Simulation summary

- the aqueous cleavage of the Si-O bond of Si(OSiH3)2(NH2)-OSiH3 (a cluster model of silicon oxynitride) by OH⁻, 3 further explicit waters, etchant at 1 mol/L, associative path: ωB97M-V/SMD//B3LYP-D4 (remark: this method missed its lab check; probably overstates the barrier, as another protonated group would leave first) gas-phase electronic energy component of the Gibbs free energy of activation at 25 °C -11.3 kJ mol⁻¹, ZPE correction to the activation free energy at 25 °C -4.7 kJ mol⁻¹, thermal enthalpy contribution to the Gibbs free energy of activation at 25 °C -2.9 kJ mol⁻¹, entropy correction (-TΔS) to the Gibbs activation energy at 25 °C 5.1 kJ mol⁻¹
- a-GaZnO (Ga:Zn = 5:1), O atom (bonded to 3 Ga; 2.73 Å from the defect) at an O vacancy holding one H (charge +1; as H on metal; the missing O was bonded to 3 Ga; nearest metals Ga at 1.6 Å, Ga at 1.9 Å, Ga at 3.0 Å, Ga at 3.2 Å and Ga at 3.6 Å): r2SCAN (remark: such values missed their lab check; a learned potential made the glass; includes a lasting rearrangement of the glass) ¹⁷O QCC (C_Q) 6.11 MHz, quadrupole asymmetry parameter η 0.47
- Si2Zr [No. 63], S at an interstitial site (S(i)), most stable site: S substituting for Si with the Si atom pushed out, S with 3 Si and 4 Zr neighbours, Si atoms relaxed off their lattice sites, relative to gaseous S2: r2SCAN (remark: not checked against measurements) E_sol (no ZPE) 2.56 eV, heat of solution with zero-point correction 2.58 eV
- a-Ta2O5 surface with OH coverage of 4.7 nm⁻², etch step *Ta + *OH + HF(g) + HF(g) → *Ta-F + HF(g) + H2O(g) (HF turning OH into H2O, with a second HF as the proton's relay), at a site with one Ta that starts bonded to O at 1.88, O at 1.89, O at 1.90, O at 1.91 and O at 2.05 Å, 1.27 nm² cell: r²SCAN+rVV10 (remark: one patch of a glass that a learned potential made; the surface is metastable, as it has a lower form) interatomic distance between the newly bonded Ta and F atoms in the product 1.86 Å